Simulation summary

orthorhombic KSnH (Ama2, orthorhombic)
functional: DFT-PBEsol
volume: 27 Å³/atom

rhombohedral Zn5Se4Te (R3m, rhombohedral)
functional: Stillinger-Weber (force field)
volume: 24 Å³/atom

orthorhombic Nb2VIr (Ama2, orthorhombic)
functional: DFT (r2SCAN)
volume: 16 Å³/atom

tetragonal ZnRuAs (P4/nmm, tetragonal)
functional: MACE-MPA-0 (machine-learned potential)
volume: 17 Å³/atom